First-principles data

- tetragonal FrNa2SbS4 (I-42m, No. 121), neutral vacancy on the sodium sublattice, calculated in a cell of 32 atoms: N12 net spin magnetization integrated over the cell 0.988 μB, largest single-site spin moment (m_max) 0.069 μB